A surface Hf atom (bonded to 4 O and 2 F, and to O of the adsorbate; 3.4 Å below the adsorbate-free surface's top heavy atom) beside reacted MoO2Cl2 (split into ClMoO2 (on Hf and O) and Cl (on Hf)) on amorphous HfO$_{2}$ surface at a coverage of 6.7 F atoms per nm² (adsorbate coverage of 0.84 per nm²) was studied in HSE06 ΔSCF on r2SCAN+rVV10 geometries (remark: its lab check passed, but had no case like this; one small patch, and a learned potential made the glass; the surface is metastable, as it has a lower form; other products may be lower; less sure for a transition metal in a compound), where its Hf 4f7/2 binding energy shift relative to the substrate peak equals 0.87 eV. Within r2SCAN ΔSCF on r2SCAN+rVV10 geometries, a Hf atom (bonded to 4 Cl, and to F of the surface) of intact adsorbed HfCl4 on α-cristobalite SiO2(101) with 4.9 F per nm² (coverage 0.61 per nm²) (remark: not checked against measurements; less sure for a transition metal in a compound) is found to have a Hf 4f7/2 core-level shift with respect to Hf bound to 4 Cl atoms in gaseous HfCl$_{4}$ of -0.59 eV, an initial-state component of the Hf 4f7/2 binding energy shift with respect to Hf coordinated by 4 Cl atoms in gaseous HfCl$_{4}$ of -0.01 eV and a final-state contribution to the Hf 4f7/2 core-level shift relative to Hf bonded to 4 Cl in gas-phase HfCl$_{4}$ of -0.58 eV. Within r2SCAN ΔSCF on r2SCAN+rVV10 geometries, a Hf atom (bonded to 4 O) of gaseous tetraisopropoxohafnium (Hf(OiPr)4) (free molecule) (remark: its lab check passed, but lacked some of these elements; less sure for a transition metal in a compound) is found to have a Hf 4f7/2 core-level shift with respect to Hf bound to 4 Cl atoms in gaseous HfCl$_{4}$ of -3.06 eV, an initial-state component of the Hf 4f7/2 binding energy shift with respect to Hf coordinated by 4 Cl atoms in gaseous HfCl$_{4}$ of -3.10 eV and a final-state contribution to the Hf 4f7/2 core-level shift relative to Hf bonded to 4 Cl in gas-phase HfCl$_{4}$ of 0.04 eV. Within PBEsol ΔSCF on r2SCAN+rVV10 geometries, a Hf atom (bonded to 9 N of the surface) of the adsorbed product of the step HfCl3* → HfCl2* + Cl* (earlier: HfCl4 dissociates at its bond to Cl) on bare (0001)-oriented β-Si$_{3}$N$_{4}$ surface (adsorbate coverage of 0.67 per nm²) (remark: not checked against measurements; the surface is metastable, as it has a lower form; the product may have lower forms; less sure, as electrons probably drifted into a level that the hole pulls down; less sure for a transition metal in a compound) is found to have a Hf 4f7/2 core-level shift with respect to Hf bound to 4 Cl atoms in gaseous HfCl$_{4}$ of -2.09 eV.